DFT results

Task: estimate the AK13 result for Ba2AgAs (R3m) (remark: doubtful).
Answer: direction-averaged hole mass m_h (harmonic mean) 2.022 m_e

Task: estimate the r2SCAN result for CuZn2BS4 (I-4).
Answer: direction-averaged hole mass m_h (harmonic mean) 0.551 m_e and ω_max(Γ) of the simulation cell 617.8 cm-1

Task: estimate the r2SCAN result for CdZn4S2Te3 (R3m).
Answer: direction-averaged hole mass m_h (harmonic mean) 0.273 m_e

Q: What does HSE06 give for Rb3AlGa2O6 (C2/m) (remark: doubtful)?
A: The direction-averaged hole mass m_h (harmonic mean) is 1.411 m_e.

Q: What does PBEsol give for Zn2ZrO4 (Imma)?
A: The direction-averaged hole mass m_h (harmonic mean) is 1.393 m_e, the VRH shear modulus G is 55.80 GPa, the polycrystalline Young's modulus (Hill) is 149.5 GPa, the VRH Poisson's ratio is 0.339 and the isotropic aggregate V_P is 6.303 km/s.

Q: What does PBEsol give for Ag2ZnHfTe4 (I-4)?
A: The direction-averaged hole mass m_h (harmonic mean) is 0.454 m_e, the VRH shear modulus G is 10.28 GPa, the polycrystalline Young's modulus (Hill) is 28.80 GPa, the second-order elastic constant C11 is 58.01 GPa and the second-order elastic constant C12 is 43.04 GPa.

Task: estimate the r2SCAN result for Cs2KAc3Te6 (C2/m).
Answer: direction-averaged hole mass m_h (harmonic mean) 0.534 m_e, ω_max(Γ) of the simulation cell 119.9 cm-1 and enthalpy of mixing ΔH_mix from the R-3m end members CsAcTe2 and KAcTe2 10.47 meV per atom

Task: estimate the PBEsol+D3(BJ) result for BaRaCaSeO6 (F-43m) (remark: doubtful).
Answer: direction-averaged hole mass m_h (harmonic mean) 1.857 m_e

Task: estimate the PBEsol result for Pb3Zn2S5 (C2/m).
Answer: direction-averaged hole mass m_h (harmonic mean) 0.255 m_e, VRH shear modulus G 17.77 GPa, polycrystalline Young's modulus (Hill) 45.30 GPa, VRH Poisson's ratio 0.275 and isotropic aggregate V_P 3.025 km/s

Q: What does PBEsol give for Cs2AgBr (R3m)?
A: The direction-averaged hole mass m_h (harmonic mean) is 2.214 m_e, the VRH shear modulus G is 3.61 GPa, the polycrystalline Young's modulus (Hill) is 9.56 GPa, the second-order elastic constant C11 is 11.65 GPa and the second-order elastic constant C12 is 7.12 GPa.

Task: estimate the LDA result for Sr3SbBr3 (Pm-3m).
Answer: direction-averaged hole mass m_h (harmonic mean) 0.308 m_e

Q: What does PBEsol give for SiGe3N4O2 (P1) (remark: doubtful)?
A: The direction-averaged hole mass m_h (harmonic mean) is 2.555 m_e.

Q: What does WC give for Ca4TeSeF4 (Cmmm)?
A: The direction-averaged hole mass m_h (harmonic mean) is 0.592 m_e.

Task: estimate the MS-B86bl result for Ba2SiSe5 (Cm).
Answer: direction-averaged hole mass m_h (harmonic mean) 0.962 m_e

Task: estimate the r2SCAN result for RbYIn2I6 (R3).
Answer: direction-averaged hole mass m_h (harmonic mean) 0.806 m_e, VRH shear modulus G 1.80 GPa, polycrystalline Young's modulus (Hill) 5.13 GPa, second-order elastic constant C11 14.54 GPa and second-order elastic constant C12 12.55 GPa

Q: What does r2SCAN give for PbZn3Se3Te (R3m) (remark: doubtful: the gap is so narrow that the bands may be inverted)?
A: The direction-averaged hole mass m_h (harmonic mean) is 0.319 m_e.